Relaxed structures from a DFT study of these cases:
- La on Si's site with added H near the interface of nitrided SiO2 on the polar faces of 4H-SiC
- La on Si's site near the interface of nitrided SiO2 on the polar faces of 4H-SiC

They can include metastable forms and reference structures, such as a clean host or a free molecule. Learned potentials proposed many of the starting structures, and made any amorphous part.

A periodic cell (C83H4LaN13O62Si121, charge +2), relaxed in r2SCAN:
284
Lattice="11.0972 0 0 -0.4268 11.089 0 -0.4669 -0.38 26.8402" pbc="T T T"
C 7.989 0.72 0.541
C 2.025 2.075 0.717
C 6.344 6.535 0.745
C 3.286 7.304 0.686
C 0.21 7.969 0.679
C 10.13 2.957 0.792
N 5.007 1.396 0.919
C 1.217 5.074 0.86
N 8.38 8.808 0.884
N 5.409 9.587 0.863
N 2.453 10.27 0.944
N 10.547 10.991 0.899
N 7.095 3.627 0.963
N 4.194 4.302 0.97
N 9.252 5.844 1.001
Si 7.108 10.029 1.239
Si 9.731 1.156 1.297
Si 6.685 1.921 1.332
Si 3.758 2.605 1.346
Si 5.03 7.872 1.26
Si 1.995 8.571 1.318
Si 10.05 9.309 1.283
Si 4.143 10.778 1.347
Si 1.579 0.343 1.351
Si 0.763 3.348 1.415
Si 8.777 4.155 1.411
Si 5.844 4.798 1.418
Si 2.946 5.533 1.411
Si -0.156 6.269 1.448
Si 8.052 7.097 1.388
C 9.69 1.154 3.214
C 6.716 1.877 3.23
C 4.998 7.793 3.188
C 1.995 8.518 3.228
C 10.132 9.262 3.21
C 7.135 10.048 3.179
C 4.147 10.754 3.246
C 1.582 0.398 3.251
C 3.718 2.61 3.254
C 0.746 3.353 3.292
C 8.831 4.109 3.286
C 5.859 4.851 3.292
C 2.886 5.584 3.285
C -0.118 6.31 3.305
C 7.984 7.08 3.27
Si 6.703 8.319 3.843
Si 3.716 9.023 3.843
Si 8.841 10.508 3.833
Si 6.286 0.161 3.857
Si 3.29 0.887 3.875
Si 0.306 1.621 3.875
Si 8.411 2.376 3.871
Si 5.437 3.112 3.871
Si 2.457 3.851 3.889
Si 10.543 4.586 3.896
Si 7.56 5.353 3.902
Si 4.586 6.084 3.886
Si 1.592 6.803 3.884
Si 9.693 7.56 3.888
Si 0.727 9.763 3.865
C 8.843 10.503 5.75
C 6.291 0.16 5.768
C 3.298 0.893 5.79
C 0.31 1.627 5.791
C 8.417 2.376 5.774
C 5.451 3.12 5.766
C 2.451 3.856 5.78
C 10.538 4.602 5.779
C 7.561 5.352 5.792
C 4.582 6.084 5.786
C 1.586 6.802 5.783
C 9.691 7.562 5.783
C 6.699 8.305 5.766
C 3.717 9.02 5.763
C 0.736 9.764 5.79
Si 1.595 0.396 6.406
Si 9.688 1.134 6.377
Si 6.716 1.882 6.393
Si 3.752 2.631 6.353
Si 0.724 3.378 6.354
Si 8.83 4.111 6.386
Si 5.861 4.851 6.396
Si 2.878 5.582 6.392
Si -0.132 6.33 6.39
Si 7.983 7.075 6.402
Si 5.001 7.802 6.401
Si 2.013 8.517 6.381
Si 10.118 9.278 6.396
Si 7.14 10.018 6.391
Si 4.163 10.745 6.37
C 3.778 2.647 8.234
C 0.701 3.407 8.234
C 9.683 1.138 8.262
C 6.707 1.884 8.302
C 8.822 4.117 8.272
C 5.861 4.853 8.297
C 2.876 5.575 8.291
C -0.141 6.342 8.282
C 7.986 7.072 8.309
C 4.998 7.793 8.312
C 2.006 8.486 8.286
C 10.125 9.279 8.294
C 7.147 10.015 8.302
C 4.182 10.738 8.279
C 1.618 0.406 8.403
Si 2.053 2.241 8.741
Si 10.08 2.867 8.846
Si 10.917 -0.096 8.947
Si 7.984 0.653 8.933
Si 5 1.384 8.902
Si 7.129 3.616 8.922
Si 4.168 4.367 8.916
Si 1.151 5.145 8.88
Si 9.261 5.831 8.926
Si 6.286 6.57 8.937
Si 3.3 7.278 8.95
Si 0.285 8.047 8.942
Si 8.424 8.79 8.946
Si 5.455 9.502 8.929
Si 2.514 10.163 8.855
C 2.13 2.658 10.547
C 10.069 2.867 10.709
C 10.807 -0.112 10.801
C 7.946 0.665 10.844
C 4.924 1.367 10.828
C 7.119 3.609 10.829
C 4.194 4.408 10.842
C 1.133 5.215 10.768
C 9.256 5.821 10.841
C 6.289 6.565 10.845
C 5.477 9.466 10.847
C 2.713 9.887 10.754
C 3.303 7.234 10.875
C 0.271 8.058 10.87
C 8.419 8.775 10.857
La 1.941 0.598 11.23
Si 0.643 3.495 11.177
Si 8.84 4.085 11.442
Si 9.677 1.169 11.454
Si 6.674 1.892 11.451
Si 3.793 2.749 11.481
Si 5.897 4.863 11.491
Si 2.84 5.549 11.506
Si -0.163 6.338 11.509
Si 7.985 7.062 11.461
Si 4.998 7.744 11.513
Si 1.982 8.387 11.541
Si 10.106 9.31 11.516
Si 7.159 10.015 11.479
Si 4.258 10.679 11.501
C 0.726 3.262 12.897
H 0.963 0.149 13.066
C 6.65 1.889 13.32
C 7.979 7.06 13.331
C 9.701 1.182 13.369
C 3.636 2.596 13.381
C 8.878 4.054 13.363
C 5.884 4.833 13.401
C 2.809 5.5 13.439
C 4.955 7.725 13.436
C 1.938 8.484 13.43
C 7.097 10.018 13.368
C 4.093 10.705 13.387
C -0.15 6.257 13.456
C 10.107 9.313 13.459
Si 8.375 2.365 13.949
Si 2.181 3.751 13.915
Si -0.405 4.401 13.904
Si 6.246 0.17 13.986
C 1.475 0.397 14.002
Si 5.414 3.134 14.022
Si 7.64 5.332 13.953
Si 9.647 7.575 14.016
Si 6.685 8.269 14.006
Si 3.66 8.955 13.989
Si 8.79 10.559 13.999
Si 3.322 0.885 14.119
Si 0.268 1.889 14.083
Si 4.539 5.963 14.081
Si 1.54 6.702 14.139
Si 0.674 9.651 14.307
C 0.698 3.395 15.232
H 6.693 8.27 15.485
O 8.37 2.201 15.586
O 7.915 5.422 15.564
O 3.456 8.889 15.608
O 8.557 10.751 15.628
N 6.304 0.419 15.717
O 3.661 0.985 15.708
O 4.531 5.68 15.712
N 9.487 7.726 15.727
N 5.368 3.118 15.766
N 1.614 6.698 15.911
N 0.735 9.291 15.99
Si 7.925 0.763 16.243
H 0.682 3.408 16.319
Si 5.091 1.488 16.354
Si 2.15 8.313 16.401
Si 8.954 6.266 16.481
O 10.318 5.373 16.727
Si 4.983 4.505 16.771
Si 10.443 8.672 16.827
Si 0.582 6.152 17.242
O 6.087 5.172 17.75
O 7.901 0.879 17.812
O 3.873 3.911 17.829
O 8.195 6.737 17.79
O -0.006 7.563 17.817
O 2.647 8.239 17.903
O 9.709 9.602 17.911
O 4.962 1.55 17.958
Si 6.844 6.341 18.579
O 1.147 5.553 18.653
O 5.934 7.672 18.72
O 0.275 0.586 18.818
Si 3.979 2.584 18.783
O 2.526 1.905 18.923
Si 7.601 0.387 19.324
O 2.045 10.328 19.306
O 6.015 10.334 19.347
Si 9.989 10.437 19.271
Si 2.475 8.773 19.415
Si 1.728 0.663 19.543
O 8.992 -0.224 19.826
Si 5.532 8.831 19.788
O 7.41 5.798 19.978
O 10.13 6.176 20.138
Si 0.671 6.306 20.068
O 1.426 7.766 20.137
O 3.945 8.766 20.07
O 7.373 1.736 20.17
O 4.575 2.836 20.245
O -0.394 9.775 20.599
Si 8.788 5.507 20.789
O 8.901 3.882 20.896
O 1.46 0.802 21.145
O 6.256 8.439 21.166
Si 7.885 2.709 21.377
O 1.182 5.58 21.423
Si 5.092 2.629 21.765
Si 0.214 10.658 21.847
O 6.513 3.392 21.927
O 5.398 1.081 22.158
O 8.571 6.151 22.242
O 7.607 10.421 22.181
O 8.619 1.838 22.528
Si 6.612 9.207 22.529
O 10.537 0.087 22.769
O 3.946 3.136 22.767
O 1.252 9.889 22.824
Si 8.977 0.334 23.014
Si 1.285 5.769 23.022
O 5.302 9.814 23.246
O 2.348 6.915 23.437
Si 5.266 0.239 23.536
Si 7.721 6.617 23.514
O 7.33 8.171 23.494
O 1.806 4.378 23.63
O 6.389 5.708 23.665
O -0.11 6.152 23.732
O 3.711 0.217 23.895
Si 3.175 3.667 24.071
Si 2.028 10.349 24.179
O 8.639 0.017 24.585
O 4.584 7.32 24.707
O 6.142 0.871 24.77
O 4.203 4.678 24.806
Si 5.294 5.865 24.829
O 8.622 6.531 24.834
Si 2.985 7.519 24.785
O 2.559 9.049 24.954
O 1.495 0.125 25.145
O 2.662 2.522 25.094
Si 10.12 6.064 25.093
O -0.053 2.164 25.205
O 8.267 2.382 25.347
Si 7.603 0.878 25.5
O 9.993 4.48 25.464
Si 1.42 1.653 25.678
Si 9.736 2.922 25.806
O 2.518 6.694 26.118
O -0.287 7.162 26.116
O 6.142 5.874 26.203
H 0.794 4.695 26.609

A periodic cell (C83H4LaN13O62Si121, charge +3, net moment 1 μB), relaxed in r2SCAN:
284
Lattice="11.0972 0 0 -0.4268 11.089 0 -0.4669 -0.38 26.8402" pbc="T T T"
C 7.966 0.712 0.523
C 3.249 7.264 0.642
C 0.209 7.932 0.644
C 1.999 2.064 0.709
C 6.303 6.521 0.733
C 10.105 2.948 0.779
C 1.189 5.053 0.846
N 4.981 1.385 0.907
N 8.363 8.795 0.876
N 5.383 9.582 0.852
N 2.432 10.266 0.932
N 10.523 10.979 0.887
N 7.066 3.619 0.951
N 4.164 4.283 0.963
N 9.22 5.836 0.992
Si 7.087 10.028 1.224
Si 1.553 0.342 1.342
Si 9.701 1.15 1.282
Si 6.659 1.91 1.32
Si 3.729 2.588 1.343
Si 5.012 7.889 1.274
Si 1.979 8.596 1.325
Si 10.028 9.311 1.275
Si 4.122 10.779 1.344
Si 0.736 3.33 1.409
Si 8.748 4.141 1.404
Si 5.81 4.776 1.418
Si 2.914 5.494 1.413
Si -0.182 6.238 1.444
Si 8.031 7.092 1.392
C 1.557 0.383 3.236
C 9.662 1.14 3.193
C 6.687 1.864 3.217
C 3.69 2.596 3.245
C 4.964 7.779 3.179
C 1.978 8.498 3.207
C 10.109 9.238 3.19
C 7.106 10.034 3.163
C 4.122 10.742 3.236
C 0.721 3.339 3.279
C 8.805 4.097 3.275
C 5.829 4.837 3.285
C 2.858 5.567 3.279
C -0.142 6.291 3.293
C 7.949 7.063 3.264
Si 6.678 8.309 3.843
Si 8.81 10.497 3.816
Si 6.257 0.153 3.855
Si 3.265 0.878 3.873
Si 0.276 1.612 3.861
Si 8.379 2.364 3.858
Si 5.406 3.096 3.874
Si 2.43 3.832 3.893
Si 10.519 4.565 3.896
Si 7.53 5.332 3.901
Si 4.557 6.066 3.889
Si 1.567 6.785 3.885
Si 9.667 7.535 3.878
Si 3.693 9.022 3.852
Si 0.7 9.752 3.852
C 8.81 10.483 5.727
C 6.257 0.146 5.763
C 3.267 0.879 5.773
C 0.275 1.613 5.759
C 8.381 2.365 5.753
C 5.416 3.102 5.764
C 2.425 3.841 5.78
C 10.518 4.578 5.777
C 7.531 5.33 5.787
C 4.554 6.071 5.785
C 1.562 6.791 5.78
C 9.659 7.528 5.762
C 6.668 8.288 5.758
C 3.688 9.011 5.761
C 0.703 9.738 5.755
Si 9.652 1.127 6.339
Si 1.558 0.378 6.371
Si 6.684 1.869 6.393
Si 3.718 2.61 6.372
Si 0.706 3.35 6.367
Si 8.807 4.092 6.383
Si 5.83 4.83 6.402
Si 2.851 5.566 6.4
Si -0.154 6.304 6.388
Si 7.951 7.05 6.396
Si 4.97 7.789 6.405
Si 1.983 8.511 6.39
Si 10.084 9.244 6.357
Si 7.104 10.004 6.385
Si 4.125 10.739 6.383
C 9.632 1.132 8.217
C 3.733 2.616 8.247
C 0.699 3.359 8.246
C 10.075 9.234 8.244
C 1.536 0.375 8.291
C 6.68 1.871 8.3
C 8.804 4.095 8.268
C 5.828 4.83 8.302
C 2.852 5.567 8.297
C -0.158 6.313 8.28
C 7.952 7.045 8.299
C 4.967 7.787 8.313
C 1.977 8.506 8.293
C 7.103 10 8.297
C 4.129 10.74 8.288
Si 10.862 -0.122 8.784
Si 2.022 2.138 8.805
Si 10.076 2.85 8.835
Si 7.955 0.638 8.915
Si 4.975 1.378 8.918
Si 7.11 3.601 8.923
Si 4.13 4.336 8.929
Si 1.137 5.1 8.884
Si 9.241 5.811 8.918
Si 6.249 6.552 8.938
Si 3.264 7.286 8.948
Si 0.263 8.027 8.92
Si 8.378 8.764 8.923
Si 5.399 9.504 8.94
Si 2.427 10.225 8.888
H 0.334 10.796 10.492
C 2.128 2.386 10.593
C 10.093 2.847 10.704
C 10.363 10.884 10.675
C 7.988 0.639 10.836
C 4.981 1.38 10.849
C 7.128 3.603 10.83
C 1.138 5.148 10.78
C 9.25 5.807 10.831
C 6.257 6.558 10.844
C 8.371 8.753 10.84
C 2.6 10.051 10.763
C 4.168 4.384 10.862
C 3.266 7.275 10.874
C 0.254 8.031 10.851
C 5.419 9.491 10.867
Si 0.706 3.401 11.178
Si 9.698 1.172 11.426
Si 8.851 4.074 11.434
Si 6.705 1.886 11.46
Si 3.774 2.69 11.469
Si 5.875 4.847 11.491
Si 2.831 5.555 11.509
Si -0.156 6.299 11.495
Si 7.96 7.038 11.453
Si 4.973 7.757 11.517
Si 1.948 8.459 11.53
Si 10.053 9.219 11.486
Si 7.123 10.005 11.481
Si 4.193 10.74 11.518
La 1.731 0.678 12.058
C 0.757 3.199 12.934
C 9.768 1.155 13.348
C 6.689 1.885 13.333
C 7.986 7.058 13.321
C 8.901 4.048 13.355
C 5.891 4.832 13.399
C 2.811 5.513 13.439
C -0.139 6.249 13.439
C 4.951 7.731 13.438
C 1.933 8.524 13.425
C 10.128 9.321 13.423
C 7.1 10.015 13.373
C 3.651 2.574 13.457
C 4.076 10.741 13.454
Si 8.421 2.356 13.937
Si 2.208 3.762 13.941
Si -0.388 4.396 13.898
Si 7.649 5.326 13.947
Si 6.268 0.178 14.015
Si 5.448 3.133 14.043
Si 9.661 7.57 14.004
Si 6.686 8.262 14.006
Si 3.66 8.97 13.999
Si 8.808 10.543 13.977
Si 4.545 5.965 14.08
Si 1.54 6.718 14.132
Si 0.284 1.886 14.242
Si 0.682 9.701 14.327
C 1.534 0.458 14.364
Si 3.376 0.909 14.386
C 0.704 3.464 15.266
H 6.698 8.259 15.485
O 8.487 2.181 15.571
O 7.922 5.42 15.557
O 3.45 8.89 15.615
O 8.638 10.728 15.613
N 6.406 0.436 15.747
O 4.537 5.677 15.71
N 9.492 7.73 15.712
N 5.483 3.148 15.791
O 3.812 1.019 15.927
N 1.61 6.7 15.904
N 0.727 9.276 15.998
Si 8.033 0.753 16.247
H 0.686 3.514 16.351
Si 2.148 8.307 16.407
Si 5.27 1.542 16.452
Si 8.96 6.268 16.47
O 10.32 5.377 16.721
Si 5.023 4.524 16.777
Si 10.435 8.673 16.833
Si 0.581 6.156 17.238
O 8.009 0.891 17.816
O 3.908 3.912 17.819
O 6.108 5.204 17.762
O 8.223 6.748 17.786
O -0.011 7.564 17.821
O 2.656 8.213 17.904
O 9.708 9.613 17.915
O 5.166 1.649 18.058
O 1.15 5.553 18.646
Si 6.873 6.369 18.582
O 5.975 7.708 18.7
O 0.334 0.585 18.798
Si 4.058 2.615 18.809
O 2.636 1.866 18.915
Si 7.658 0.416 19.328
O 2.08 10.31 19.302
O 6.073 10.361 19.34
Si 10.027 10.455 19.264
Si 2.511 8.761 19.413
Si 1.787 0.655 19.53
Si 5.574 8.859 19.771
O 9.05 -0.178 19.854
O 7.432 5.831 19.985
Si 0.691 6.309 20.062
O 1.468 7.754 20.148
O 3.988 8.778 20.054
O 7.408 1.765 20.171
O 10.151 6.203 20.153
O 4.584 2.929 20.287
O -0.358 9.772 20.582
Si 8.806 5.534 20.795
O 8.925 3.911 20.91
O 1.496 0.8 21.131
O 6.296 8.453 21.151
Si 7.921 2.727 21.385
O 1.199 5.562 21.413
Si 5.121 2.656 21.785
Si 0.24 10.659 21.827
O 6.552 3.394 21.963
O 5.394 1.091 22.137
O 7.609 10.446 22.189
O 8.582 6.175 22.254
O 8.667 1.853 22.529
Si 6.619 9.225 22.517
O 10.561 0.077 22.757
O 3.993 3.145 22.817
O 1.27 9.885 22.813
Si 9.006 0.344 23.008
Si 1.298 5.758 23.004
O 5.288 9.814 23.213
O 2.352 6.916 23.426
Si 5.263 0.241 23.509
Si 7.725 6.646 23.513
O 7.319 8.193 23.504
O 1.823 4.38 23.635
O 6.397 5.727 23.677
O -0.092 6.147 23.726
O 3.714 0.221 23.898
Si 3.187 3.669 24.093
Si 2.026 10.36 24.168
O 8.666 0.033 24.585
O 6.145 0.862 24.745
O 4.573 7.327 24.734
O 4.196 4.697 24.843
Si 5.294 5.873 24.828
O 8.636 6.567 24.837
Si 2.98 7.54 24.758
O 2.539 9.054 24.962
O 1.486 0.13 25.132
O 2.657 2.529 25.113
Si 10.121 6.053 25.065
O -0.064 2.173 25.195
O 8.245 2.392 25.338
Si 7.599 0.877 25.477
O 9.975 4.484 25.458
Si 1.406 1.654 25.669
Si 9.718 2.919 25.793
O 2.506 6.694 26.115
O -0.268 7.173 26.102
O 6.138 5.902 26.211
H 0.773 4.667 26.596

A periodic cell (C83H4LaN13O62Si121, charge +3, net moment 1 μB), relaxed in r2SCAN:
284
Lattice="11.0972 0 0 -0.4268 11.089 0 -0.4669 -0.38 26.8402" pbc="T T T"
C 7.987 0.724 0.529
C 3.269 7.274 0.638
C 0.23 7.943 0.644
C 2.021 2.076 0.71
C 6.323 6.533 0.729
C 10.125 2.96 0.781
C 1.209 5.064 0.848
N 5.006 1.4 0.91
N 8.388 8.809 0.88
N 5.407 9.596 0.854
N 2.456 10.282 0.935
N 10.547 10.993 0.892
N 7.089 3.631 0.952
N 4.187 4.296 0.96
N 9.242 5.849 0.992
Si 7.112 10.042 1.229
Si 1.576 0.356 1.347
Si 9.723 1.163 1.288
Si 6.683 1.924 1.325
Si 3.752 2.601 1.342
Si 5.035 7.903 1.272
Si 2.001 8.611 1.325
Si 10.052 9.327 1.282
Si 4.146 10.794 1.346
Si 0.756 3.341 1.411
Si 8.77 4.153 1.406
Si 5.833 4.789 1.417
Si 2.936 5.506 1.411
Si -0.162 6.251 1.446
Si 8.054 7.106 1.391
C 1.582 0.398 3.241
C 9.689 1.154 3.201
C 6.715 1.879 3.22
C 3.716 2.61 3.246
C 4.989 7.793 3.176
C 2.001 8.514 3.208
C 10.136 9.255 3.198
C 7.134 10.048 3.166
C 4.148 10.758 3.238
C 0.743 3.352 3.283
C 8.828 4.11 3.277
C 5.855 4.852 3.283
C 2.882 5.582 3.275
C -0.121 6.308 3.293
C 7.976 7.079 3.264
Si 6.704 8.324 3.844
Si 3.719 9.035 3.849
Si 8.839 10.513 3.827
Si 6.286 0.167 3.855
Si 3.29 0.892 3.875
Si 0.303 1.624 3.872
Si 8.408 2.377 3.867
Si 5.434 3.111 3.87
Si 2.454 3.847 3.889
Si 10.54 4.582 3.895
Si 7.556 5.348 3.901
Si 4.582 6.08 3.885
Si 1.59 6.798 3.881
Si 9.692 7.556 3.886
Si 0.726 9.77 3.862
C 8.842 10.501 5.738
C 6.292 0.161 5.759
C 3.297 0.893 5.779
C 0.307 1.626 5.777
C 8.416 2.376 5.765
C 5.45 3.12 5.758
C 2.451 3.856 5.774
C 10.539 4.6 5.773
C 7.559 5.351 5.786
C 4.58 6.085 5.779
C 1.585 6.803 5.772
C 9.688 7.559 5.774
C 6.696 8.305 5.759
C 3.716 9.023 5.755
C 0.734 9.76 5.772
Si 1.591 0.396 6.397
Si 9.688 1.135 6.372
Si 6.715 1.884 6.392
Si 3.752 2.63 6.354
Si 0.725 3.374 6.357
Si 8.831 4.109 6.386
Si 5.859 4.849 6.396
Si 2.876 5.582 6.392
Si -0.131 6.326 6.389
Si 7.98 7.072 6.402
Si 4.998 7.803 6.401
Si 2.011 8.517 6.381
Si 10.117 9.275 6.39
Si 7.138 10.02 6.39
Si 4.163 10.75 6.371
C 3.775 2.643 8.226
C 0.71 3.393 8.232
C 9.682 1.135 8.252
C 6.708 1.885 8.296
C 8.824 4.114 8.268
C 5.858 4.851 8.294
C 2.875 5.579 8.287
C -0.138 6.338 8.279
C 7.983 7.071 8.304
C 4.996 7.797 8.306
C 2.005 8.501 8.276
C 10.122 9.276 8.284
C 7.143 10.015 8.297
C 4.177 10.745 8.269
C 1.603 0.399 8.361
Si 2.055 2.204 8.745
Si 10.086 2.863 8.842
Si 2.495 10.196 8.848
Si 10.925 -0.096 8.93
Si 7.985 0.653 8.93
Si 5 1.387 8.901
Si 7.13 3.616 8.921
Si 4.163 4.362 8.914
Si 1.154 5.132 8.876
Si 9.262 5.829 8.923
Si 6.281 6.57 8.936
Si 3.294 7.29 8.941
Si 0.288 8.048 8.933
Si 8.421 8.789 8.943
Si 5.446 9.509 8.929
C 2.162 2.607 10.527
C 10.076 2.858 10.707
C 2.726 9.926 10.708
C 10.794 -0.123 10.777
C 7.946 0.663 10.842
C 4.946 1.376 10.829
C 7.124 3.612 10.826
C 4.185 4.404 10.844
C 1.141 5.188 10.767
C 9.258 5.819 10.836
C 6.281 6.567 10.842
C 5.467 9.477 10.849
C 3.294 7.262 10.869
C 0.271 8.055 10.862
C 8.412 8.772 10.855
Si 0.659 3.462 11.18
Si 9.668 1.164 11.448
Si 8.845 4.083 11.439
La 1.818 0.576 11.492
Si 6.682 1.895 11.453
Si 3.796 2.724 11.479
Si 5.892 4.861 11.49
Si 2.839 5.557 11.505
Si -0.158 6.327 11.503
Si 7.982 7.058 11.46
Si 4.997 7.755 11.513
Si 1.968 8.417 11.536
Si 10.097 9.296 11.508
Si 7.151 10.014 11.479
Si 4.252 10.709 11.495
C 0.736 3.229 12.908
H 0.829 0.162 13.273
C 6.654 1.891 13.322
C 7.979 7.06 13.328
C 9.711 1.18 13.373
C 3.636 2.593 13.394
C 8.882 4.053 13.361
C 5.883 4.833 13.398
C 2.809 5.507 13.434
C -0.147 6.256 13.445
C 4.952 7.729 13.434
C 1.934 8.504 13.431
C 7.094 10.019 13.369
C 4.081 10.714 13.394
C 10.113 9.314 13.463
Si 2.187 3.757 13.918
Si -0.403 4.405 13.896
Si 6.246 0.174 13.991
Si 8.379 2.365 13.95
Si 5.418 3.135 14.028
Si 7.639 5.331 13.95
Si 9.647 7.572 14.017
Si 6.684 8.269 14.007
Si 3.659 8.959 13.993
Si 8.788 10.556 14.004
C 1.451 0.412 14.138
Si 4.54 5.965 14.08
Si 1.537 6.703 14.137
Si 3.326 0.894 14.166
Si 0.257 1.913 14.155
Si 0.672 9.64 14.353
C 0.701 3.438 15.244
H 6.691 8.266 15.486
O 8.386 2.198 15.587
O 7.905 5.416 15.562
O 3.452 8.878 15.61
O 8.563 10.745 15.632
N 6.315 0.423 15.721
O 3.678 0.991 15.746
O 4.531 5.681 15.711
N 9.488 7.715 15.728
N 5.383 3.124 15.772
N 1.612 6.682 15.909
N 0.737 9.26 16.022
Si 7.937 0.762 16.247
H 0.688 3.48 16.33
Si 5.116 1.497 16.372
Si 2.157 8.288 16.414
Si 8.948 6.254 16.48
O 10.31 5.36 16.724
Si 4.985 4.508 16.775
Si 10.438 8.649 16.845
Si 0.577 6.132 17.238
O 7.914 0.88 17.816
O 3.87 3.909 17.825
O 6.083 5.175 17.76
O 8.198 6.727 17.793
O -0.012 7.537 17.829
O 2.663 8.203 17.911
O 9.699 9.583 17.921
O 4.995 1.566 17.976
O 1.146 5.532 18.648
Si 6.846 6.343 18.584
O 5.941 7.679 18.718
O 0.283 0.571 18.812
Si 3.987 2.588 18.785
O 2.543 1.887 18.919
Si 7.608 0.39 19.328
O 2.047 10.307 19.294
Si 9.99 10.429 19.271
Si 2.485 8.757 19.417
O 6.022 10.338 19.353
Si 1.739 0.646 19.532
O 9 -0.217 19.835
Si 5.538 8.834 19.787
O 7.411 5.812 19.99
O 10.136 6.176 20.143
Si 0.675 6.295 20.056
O 1.438 7.749 20.143
O 3.953 8.765 20.079
O 7.376 1.739 20.175
O 4.57 2.855 20.251
O -0.394 9.761 20.598
Si 8.791 5.513 20.789
O 8.903 3.889 20.901
O 1.471 0.785 21.137
O 6.265 8.438 21.167
Si 7.891 2.712 21.378
O 1.19 5.558 21.412
Si 5.097 2.631 21.762
Si 0.217 10.648 21.837
O 6.519 3.387 21.939
O 5.386 1.078 22.151
O 7.601 10.433 22.186
O 8.588 6.156 22.252
O 8.634 1.845 22.529
Si 6.611 9.214 22.525
O 10.544 0.08 22.766
O 3.961 3.14 22.778
O 1.252 9.88 22.825
Si 8.986 0.339 23.008
Si 1.298 5.76 23.001
O 5.295 9.81 23.245
O 2.359 6.913 23.419
Si 5.263 0.238 23.527
Si 7.735 6.636 23.511
O 7.328 8.182 23.501
O 1.817 4.385 23.642
O 6.41 5.715 23.676
O -0.087 6.161 23.727
O 3.711 0.211 23.907
Si 3.185 3.665 24.075
Si 2.02 10.354 24.173
O 8.652 0.028 24.585
O 4.581 7.32 24.722
O 6.142 0.872 24.76
O 4.208 4.685 24.819
Si 5.301 5.865 24.82
O 8.644 6.566 24.838
Si 2.989 7.537 24.75
O 2.537 9.046 24.963
O 1.488 0.126 25.144
O 2.668 2.524 25.1
Si 10.13 6.059 25.068
O -0.051 2.176 25.197
O 8.26 2.395 25.341
Si 7.603 0.884 25.483
O 9.993 4.489 25.46
Si 1.419 1.656 25.669
Si 9.732 2.924 25.795
O 2.526 6.693 26.114
O -0.257 7.185 26.103
O 6.142 5.901 26.207
H 0.789 4.676 26.598
